{"formula": "NiFeBa4O8", "sg": "Pc", "case": "neutral O vacancy (V(O)) (site 4 of 8), relative to the pure elements, supercell of 28 atoms", "xc": "r2SCAN+rVV10", "remark": "doubtful: it includes the strain energy of another functional's geometry", "formation energy E_f [eV]": 1.38}
{"formula": "PdSeS", "sg": "P2_1/c", "case": "neutral Pd vacancy (V(Pd)) (site 1 of 2), relative to the pure elements, supercell of 24 atoms", "xc": "r2SCAN meta-GGA", "remark": "doubtful: it includes the strain energy of another functional's geometry", "formation energy E_f [eV]": 1.81}
{"formula": "Zn2SSe", "sg": "P-4m2", "case": "neutral Se-on-S antisite defect (Se(S)), (001) biaxial strain ε = -0.8%, 32-atom cell, relative to the pure elements", "xc": "MACE-MPA-0 (machine-learned potential)", "formation energy E_f [eV]": 0.23}
{"formula": "Ge2SSe", "case": "neutral Ge vacancy (V(Ge)) (next to 2 S and 1 Se) in a sheet, relative to the pure elements, supercell of 36 atoms", "xc": "DFT-LDA", "remark": "doubtful: it includes the strain energy of another functional's geometry", "formation energy E_f [eV]": 0.93}
{"formula": "GeSb2Se2Te2", "sg": "R-3m", "case": "neutral Se-on-Te antisite defect (Se(Te)), relative to the pure elements, supercell of 28 atoms", "xc": "SevenNet-l3i5 (machine-learned potential)", "formation energy E_f [eV]": -0.12}
{"formula": "BP", "sg": "P-6m2", "case": "neutral P vacancy (site 1 of 2), 36-atom cell, P-rich", "xc": "rev-vdW-DF2", "formation energy E_f [eV]": 6.55}
{"formula": "Fe2CoNiB4", "sg": "Pm", "case": "neutral Co vacancy, 32-atom cell, from the pure elements", "xc": "DFT (PBE)", "formation energy E_f [eV]": 1.81}
{"formula": "Al3InN4", "sg": "Cm", "case": "neutral interstitial H (H(i)), relative to the pure elements, supercell of 32 atoms", "xc": "DFT (PBEsol)", "formation energy E_f [eV]": 2.19}
{"formula": "ZnCd2MgO4", "sg": "Pm", "case": "neutral O vacancy (V(O)) (next to 3 Cd and 1 Mg), relative to the pure elements, supercell of 32 atoms", "xc": "DFT (PBEsol)", "formation energy E_f [eV]": 2.82}
{"formula": "In4Sb3As", "sg": "P-43m", "case": "neutral interstitial O (O(i)), relative to the pure elements, supercell of 32 atoms", "xc": "DFT-LDA", "remark": "doubtful: it includes the strain energy of another functional's geometry", "formation energy E_f [eV]": -1.45}
{"formula": "AlGa2PAs2", "sg": "I-4m2", "case": "neutral Al vacancy (V(Al)), relative to the pure elements, supercell of 30 atoms", "xc": "rSCAN", "remark": "doubtful: it includes the strain energy of another functional's geometry", "formation energy E_f [eV]": 4.46}
{"formula": "Ir7Sc4Si6", "sg": "Im-3m", "case": "neutral Sc vacancy (V(Sc)), relative to the pure elements, supercell of 34 atoms", "xc": "PET-MAD-S 1.6 (machine-learned potential)", "formation energy E_f [eV]": 4.36}
{"formula": "CuAu-I ordered GaInAs2", "sg": "P-4m2", "case": "neutral As vacancy (V(As)), (001) biaxial strain ε = +1.5%, 32-atom cell, relative to the pure elements", "xc": "DFT (PBE)", "formation energy E_f [eV]": 2.59}
{"formula": "MoW3Si8", "sg": "P2/m", "case": "neutral W vacancy (V(W)) (site 2 of 2), relative to the pure elements, supercell of 24 atoms", "xc": "AM05", "remark": "doubtful: it includes the strain energy of another functional's geometry", "formation energy E_f [eV]": 3.52}
{"formula": "W3Re", "sg": "Pm-3n", "case": "neutral W vacancy, 32-atom cell, Re-rich", "xc": "PET-OMAD-S (machine-learned potential)", "formation energy E_f [eV]": 3.44}
{"formula": "AlSc3YN5", "sg": "Cm", "case": "neutral Y-on-Sc antisite defect (Y(Sc)) (site 1 of 3), relative to the pure elements, supercell of 30 atoms", "xc": "DFT (PBEsol)", "formation energy E_f [eV]": 0.98}
{"formula": "SnTi2Pb3O9", "sg": "Pm", "case": "neutral Pb vacancy (V(Pb)) (site 3 of 3), relative to the pure elements, supercell of 30 atoms", "xc": "DFT (PBE)", "formation energy E_f [eV]": 3.82}
{"formula": "cesium calcium hydride", "sg": "R-3m", "case": "neutral Cs vacancy (V(Cs)), -1% biaxial epitaxial strain on (111) (ordered-phase indexing), 45-atom simulation cell, elemental phases as reference", "xc": "DFT (PBE)", "remark": "doubtful: it includes the strain energy of another functional's geometry", "formation energy E_f [eV]": 3.33}
{"formula": "magnesia", "case": "neutral native O interstitial (O(i)), in the magnesium-rich limit, using a cell of 54 atoms", "xc": "SevenNet-0 (machine-learned potential)", "formation energy E_f [eV]": 8.02}
{"formula": "yttrium niobate", "sg": "P2/c", "case": "neutral Nb vacancy (V(Nb)), relative to the pure elements, supercell of 24 atoms", "xc": "SevenNet-l3i5 (machine-learned potential)", "formation energy E_f [eV]": 16.08}
{"formula": "InScY2N4", "sg": "I4/mmm", "case": "neutral In vacancy (V(In)), relative to the pure elements, supercell of 32 atoms", "xc": "DFT (PBE)", "formation energy E_f [eV]": 3.66}
{"formula": "MoWS3Te", "sg": "P3m1", "case": "neutral Te-on-S antisite defect (Te(S)) (site 1 of 3), relative to the pure elements, supercell of 24 atoms", "xc": "SevenNet-0+D3(BJ) (machine-learned potential)", "formation energy E_f [eV]": 1.34}
{"formula": "Co4MoHf", "sg": "F-43m", "case": "neutral Mo-on-Co antisite defect (Mo(Co)), relative to the pure elements, supercell of 24 atoms", "xc": "DFT (PBEsol)", "formation energy E_f [eV]": 0.57}
{"formula": "VTiHf2O8", "sg": "Pm", "case": "neutral O vacancy (Vac(O)) (site 6 of 8), relative to the pure elements, supercell of 24 atoms", "xc": "r2SCAN meta-GGA", "remark": "doubtful: it includes the strain energy of another functional's geometry", "formation energy E_f [eV]": 6.41}